DFT results

Na4CdP2 (space group R-3m) was studied in r2SCAN+rVV10, where its r.m.s. amplitude of thermal vibration of Na along the c-axis at T = 298 K equals 0.182 Å, its square root of the mean-square displacement (MSD) of Na along an axis normal to c at 298 K equals 0.143 Å, its r.m.s. amplitude of thermal vibration of Cd along the c-axis at T = 298 K equals 0.110 Å, its square root of the mean-square displacement (MSD) of Cd along an axis normal to c at 298 K equals 0.153 Å, its r.m.s. amplitude of thermal vibration of P along the c-axis at T = 298 K equals 0.112 Å and its square root of the mean-square displacement (MSD) of P along an axis normal to c at 298 K equals 0.124 Å.
NiGe2 (space group Fm-3m) was studied in DFT-r2SCAN, where its relative increase in electrical resistivity with temperature at 300 K equals 0.36 % per K, its resistivity ρ at T = 77 K equals 1.9 μΩ cm, its lowest 8 nm nanowire resistivity among the three axes at 300 K equals 19 μΩ cm, its current-weighted electron mean free path at 300 K equals 9.6 nm, its Drude scattering time τ at 300 K equals 9.9 fs and its carrier thermal conductivity at 300 K according to the Wiedemann–Franz law equals 64 W/(m·K).